Calculated properties

low-density non-crystalline InGaZnO4 (mass density 5.53 g/cm³), O atom (neighbours Ga at 1.83 Å (which has 4 O), In at 2.14 Å (6 O), Zn at 2.15 Å (4 O), In at 2.59 Å (5 O)), sample 7, generated by quenching, no defect introduced, smeared by 1 eV, energy axis anchored to the peak position measured for ZnO by LAK with a full core hole on r²SCAN geometries (remark: such values missed their lab check; a learned potential made the glass) -> E_onset (O K-edge, σ = 0.25 Mb) 531.72 eV, normalized first moment of the O K-edge XAS spectrum over 528–548 eV 538.10 eV, O K-edge XANES peak energy (peak 1 of 3) 533.3 eV, energy position of oxygen K-edge XANES peak 2 of 3 535.5 eV, E_peak (O K-edge absorption, peak 3 of 3) 542.9 eV
amorphous phase of In-Ga-Zn-O with 2:1:3 cation stoichiometry, O atom (of a hydroxyl; neighbours Zn at 2.06 Å (which has 4 O), In at 2.08 Å (5 O), Zn at 2.14 Å (5 O); H at 1.037 Å; 1.04 Å from the defect) at interstitial H (charge +1; as a hydroxyl; nearest metals In at 2.4 Å, Zn at 2.4 Å, Zn at 2.5 Å, Zn at 2.6 Å and Zn at 2.7 Å), broadening width 1 eV, energies corrected to reproduce the experimental peak in ZnO by LAK with a full core hole on r²SCAN geometries (remark: such values missed their lab check; a learned potential made the glass) -> E_onset (O K-edge, σ = 0.25 Mb) 532.93 eV, normalized first moment of the O K-edge XAS spectrum over 528–548 eV 539.51 eV, O K-edge XANES peak energy (peak 1 of 2) 538.0 eV, energy position of oxygen K-edge XANES peak 2 of 2 540.3 eV
amorphous In-Ga-Zn oxide (In:Ga:Zn = 1:1:2), O atom (neighbours Zn at 1.88 Å (which has 4 O), Zn at 2.04 Å (4 O), In at 2.12 Å (6 O), Zn at 2.14 Å (5 O)), defect-free, quenched sample 6, 1 eV broadening, energy scale calibrated to ZnO's measured peak by r²SCAN with a full core hole (remark: such values missed their lab check; a learned potential made the glass) -> E_onset (O K-edge, σ = 0.25 Mb) 531.95 eV, normalized first moment of the O K-edge XAS spectrum over 528–548 eV 538.39 eV, O K-edge XANES peak energy (peak 1 of 3) 534.2 eV, energy position of oxygen K-edge XANES peak 2 of 3 538.0 eV, E_peak (O K-edge absorption, peak 3 of 3) 545.0 eV
amorphous GaZnO_x (Ga/Zn = 1/5), O atom (neighbours Zn at 1.91 Å (which has 4 O), Zn at 1.92 Å (4 O), Zn at 2.06 Å (4 O), Zn at 2.08 Å (5 O)), sample 5, generated by quenching, no defect introduced, smeared by 1 eV, energy axis anchored to the peak position measured for ZnO by r²SCAN with half a core hole (remark: such values missed their lab check; a learned potential made the glass) -> E_onset (O K-edge, σ = 0.25 Mb) 531.74 eV, normalized first moment of the O K-edge XAS spectrum over 528–548 eV 538.88 eV, O K-edge XANES peak energy (peak 1 of 2) 537.0 eV, energy position of oxygen K-edge XANES peak 2 of 2 539.1 eV